the reactant complex of the gas-phase protolysis SiH2Cl2 + N2H4 → SiHCl2NHNH2 + H2, singlet by ωB97X-D3(BJ) -> H–H distance (bond formed in the reaction) 2.59 angstrom, Mayer bond index for the H-H bond formed by the reaction 0.00
reaction intermediate of Ru(CH2CHCH2)2 + H2 → RuH2(CH2CHCH2)2 (oxidative addition, gas phase), S = 0, new bonds formed and old bonds not yet broken by ωB97X-D3(BJ) -> breaking H–H bond length 0.88 angstrom, Mayer BO for the H-H bond that undergoes cleavage 0.60, r(Ru–H) for the shorter of the bonds formed in the reaction 1.71 angstrom, Mayer bond order of the shorter Ru-H bond formed in the reaction 0.34, bond distance d_Ru–H of the longer bond created by the reaction 1.74 angstrom, Mayer bond order (MBO) of the longer Ru–H bond made in the reaction 0.35
the gas-phase oxidative addition Ir(hfac)(CO) + H2 → IrH2(hfac)(CO), hfac: hexafluoroacetylacetonate by ωB97X-D3(BJ) -> cleaved H-H bond distance in the product 1.59 angstrom, Mayer bond index of the former H–H bond in the product 0.09, distance between the newly bonded Ir and H atoms in the product 1.55 angstrom, Ir–H Mayer bond order in the product (new bond) 0.89, Hirshfeld charge of the iridium atom in the product 0.16 e
TS of the protolysis GeH4(g) + CH3OH(g) → GeH3OCH3(g) + H2(g), on the S = 0 spin surface by ωB97X-D3(BJ) -> forming H–H bond length 1.11 angstrom, forming H···H Mayer bond order 0.44
reactant complex of the gas-phase protolysis WH2Cp2 + HCOOH → WH(HCOO)Cp2 + H2, calculated as a singlet by ωB97X-D3(BJ) -> H–H distance (bond formed in the reaction) 1.75 angstrom, Mayer bond index for the H-H bond formed by the reaction 0.00
TS of the protolysis SiH2I2(g) + N2H4(g) → SiHI2NHNH2(g) + H2(g), on the S = 0 spin surface by ωB97X-D3(BJ) -> forming H–H bond length 1.08 angstrom, forming H···H Mayer bond order 0.42
gas-phase oxidative addition TaHCp2 + H2 → TaH3Cp2 by ωB97X-D3(BJ) -> cleaved H-H bond distance in the product 3.11 angstrom, Mayer bond index of the former H–H bond in the product 0.00, distance between the newly bonded Ta and H atoms in the product 1.75 angstrom, Ta–H Mayer bond order in the product (new bond) 0.89, Hirshfeld charge of the tantalum atom in the product 0.25 e
encounter complex in the gas-phase protolytic reaction of AlH(CH3)2 with H2O2 yielding Al(CH3)2(OOH) and H2, calculated as a singlet by ωB97X-D3(BJ) -> H–H distance (bond formed in the reaction) 1.66 angstrom, Mayer bond index for the H-H bond formed by the reaction 0.10
gas-phase oxidative addition Cu(hfac) + H2 → CuH2(hfac), hfac: hexafluoroacetylacetonate by ωB97X-D3(BJ) (remark: a species has a lower, rearranged form; a species is a high-lying triplet, not what would really form) -> cleaved H-H bond distance in the product 2.45 angstrom, Mayer bond index of the former H–H bond in the product 0.00, Cu-H distance (shorter new bond in the product) 1.52 Å, Cu-H Mayer bond order (shorter new bond in the product) 0.83, Cu-H distance (longer new bond in the product) 1.74 Å, Cu-H Mayer bond order (longer new bond in the product) 0.44
formation of CoH2(CH2CHCH2)(CO)2 from Co(CH2CHCH2)(CO)2 and H2 by gas-phase oxidative addition by ωB97X-D3(BJ) (remark: a species has a lower, rearranged form) -> cleaved H-H bond distance in the product 1.69 angstrom, Mayer bond index of the former H–H bond in the product 0.11, distance between the newly bonded Co and H atoms in the product 1.46 angstrom, Hirshfeld charge of the cobalt atom in the product -0.02 e